First-principles data

[r²SCAN with semicore states] a-InGaZnO₄ (cooling rate 3 K/ps), Ga atom (bonded to 5 O at 1.85 to 2.13 Å), pristine structure from quench run 5 (remark: such values missed their lab check; a learned potential made the glass): C_Q(⁷¹Ga) = 27.8 MHz